Formula, Symmetry, Case, Theory, Remark, Result
gaseous WCl4(OH), -, name: tetrachloro(hydroxo)tungsten, ωB97X-D3(BJ), -, maximum Cl–W–O valence angle 123 degrees
amorphous HfO2 surface with an OH density of 6.7 nm⁻², -, "reaction O-H* + HfCl4 → O-HfCl3* + HCl at a full inhibitor layer of methanesulfonic acid (bound by MeSO3H + OH* → CH3SO3* + H2O; 4.2 per nm²), less one molecule per cell,, 1.19 nm² periodic slab model", HSE06-D3(BJ)//r2SCAN+rVV10, not checked against measurements; one patch of a glass that a learned potential made; the reference layer relaxed to a lower form, "transition-state energy referenced to the reactants at infinite separation -0.53 eV; activation barrier from the adsorbed state 0.80 eV; ΔE‡ shift of the TS level by the inhibitor (inhibited − uninhibited, best site on each) 1.24 eV; ΔE_rxn (separated reactants → separated products) -0.63 eV"
rutile TiO2 with 2 Al_Ti and 1 V_O per 8-f.u. cell, -, "(101) epilayer commensurately strained on IrO2, most stable atomic arrangement identified, sp. gr. P1, crystallographic axes of ideal rutile", LDA, not checked against measurements, lattice parameter a 4.561 angstrom; lattice constant b 4.440 angstrom; c-axis lattice constant 2.932 angstrom; formula-unit volume 29.67 Å^3; max. cell-angle deviation from 90° 1.6 degrees
amorphous InGaZnO4 with a low mass density of 5.24 g cm⁻³, -, "Zn atom (bonded to 4 O; to 5 O without the defect; 2.24 Å from the defect) at an O vacancy holding one H (charge +1; as H on metal; the missing O was bonded to 2 In and 1 Zn; nearest metals In at 2.0 Å, In at 2.1 Å, Zn at 2.2 Å, Zn at 3.1 Å and Ga at 3.2 Å)", r²SCAN, "not checked against measurements; a learned potential made the glass; without the cell's charged background, about 0.2 eV higher per unit of positive charge; with the core hole its sign may differ", "Zn 1s binding energy shift without final-state effects, relative to the Zn average in the defect-free film 0.15 eV; initial-state contribution to the Zn 1s binding energy shift, referenced to the same atom with no defect present 0.60 eV"
zircon (ZrSiO4), -, point defect Er_{Zr}, DD-RSH-CAM, a lower state may be missing; a charge may not be stable; this method missed its lab check on levels, "spectral width of the emission at room temperature (e⁻ capture, initial q = 0) 0.84 eV"
methyl-functionalized amorphous SiO2 (model of SiOCH) with 2.8 Si-CH3/nm² and 1.4 OH/nm², -, "1-hexene adsorbed, 1.45 nm² periodic slab model", r2SCAN+rVV10, one patch of a glass that a learned potential made; the slab may have a lower form, change in surface dipole moment per simulation cell upon adsorption (positive when its positive end faces outward) 0.06 e Å; vibrational zero-point term in the adsorption energy 0.03 eV; harmonic adsorption entropy at 250 °C and 1 bar -170 J/(mol K)
second transition state in the aqueous cleavage of the P-O bond of [PH(O)2-OPH(O)2]²⁻ by water, -, "3 further explicit waters, in pure water, associative path; at this point: P-O breaks", B3LYP-D4/C-PCM, continuum solvation is poor at so high a charge, d(P–O) for the bond to the leaving group 2.118 angstrom; imaginary frequency magnitude 122 cm⁻¹
alpha-Al2O3, "R-3c, no. 167", "point defect Ge_{Al}, charge state -1", r²SCAN, -, "avg. Bader charge (2 O sites, 4.2 Å from defect center) -1.68 e"